Calculations on the etch step (*Si)Ge(OH)3 + HF(g) + H2O(g) → *SiH + GeF(OH)3(g) + H2O(g) (HF breaking the last Ge-Si back bond, with H2O as the proton's relay) on Si(111) whose top-layer Si atoms each carry one H (1.15 nm² cell) with transition-state theory on rev-vdW-DF2//r2SCAN+rVV10 (remark: r2SCAN+rVV10 missed its lab check on barriers) yield a common logarithm of the elementary-step rate constant in s⁻¹ at 25 °C, referenced to the adsorbed state of -25.2, a common logarithm of the elementary-step rate constant in s⁻¹ at 250 °C, referenced to the adsorbed state of -9.4 and a common logarithm of the elementary-step rate constant in s⁻¹ at 600 °C, referenced to the adsorbed state of -1.0.